Computed values

NiAs-type ScTe (P63/mmc) (+1% biaxial strain in the (0001) plane) was studied in AM05, where its volume equals 25 Å3/atom.
Within PBE, Sr$_{2}$RhO$_{4}$ (I4/mmm) is found to have a net spin moment of 0.2 μB/atom.
Within PBEsol, Mg$_{3}$Hf$_{2}$O$_{7}$ (Cmc2$_{1}$) is found to have a mass per unit volume of 6.724 g cm⁻³, a mean distance to the closest neighbouring atom of 2.018 angstrom, an a-axis lattice constant of 18.48 angstrom, a cell length b of 5.325 angstrom, a cell length c of 5.440 angstrom and an average of the 6 shortest interatomic distances from the Hf site of 2.074 angstrom.
HfTi$_{2}$VO$_{8}$ (Cm) (biaxial ε$_{∥}$ = +1.5%, (001) plane) was studied in PBE, where its maximum site-projected spin moment equals 0.946 μ_B, its energy relative to the unstrained structure equals 4.861 meV/atom and its average of the two in-plane principal stresses (tension taken as positive) equals 4.210 GPa.
cubic CaTiO$_{3}$ (Pm-3m) was studied in PBE, where its VRH Poisson's ratio equals 0.248, its longitudinal sound velocity v$_{l}$ (polycrystalline) equals 9.096 km s⁻¹, its S-wave velocity of the polycrystalline material equals 5.263 km s⁻¹ and its Debye temperature (elastic) equals 765.2 K. Experiment gives CaTiO3 (orthorhombic, Pnma) a longitudinal speed of sound of 8.84 km/s (polycrystal). Experiment gives CaTiO3 (perovskite, Pnma) a Poisson's ratio of 0.25, a transverse speed of sound of 5.07 km/s (isotropic aggregate) and a Debye temperature of 750 K (from elastic constants, from room-temperature mean sound velocity).
PtTa2P3F3 (Cm) was studied in PET-MAD-S 1.6 (machine-learned potential) (remark: doubtful: it includes the strain energy of another functional's geometry), where its formation energy equals -1.3 eV atom⁻¹.
BaNaAgSnSe$_{4}$ (C2) (at 2 GPa) was studied in PBE (remark: without LO-TO splitting), where its highest Γ-point phonon frequency equals 231 cm^-1.
Within PBE, YInN$_{2}$ (P4/mmm) (uniaxially strained by +1% along [110]) (remark: doubtful) is found to have a mean density of states in a window of roughly ±0.2 eV centred on E$_{F}$ of 0.033 states/eV per atom.